DFT results

## manganese substituting for molybdenum next to one hydrogen adatom in free-standing monolayer 2H-MoSe2
DFT-HSE06 results
remark: the same atoms are lower as another defect; such sites, shapes and spins missed their lab check
Mn–Se bond length to the nearest neighbor (q = +1): 2.42 Å
q_Bader(Mn), charge state +1: 0.99 e
H–Se bond length to the nearest neighbor (q = +1): 1.48 Å
H atom height h relative to the outer atomic plane of the sheet at charge +1: 1.21 Å
q_Bader(H), charge state +1: -0.06 e
Mn–Se bond length to the nearest neighbor (q = 0): 2.41 Å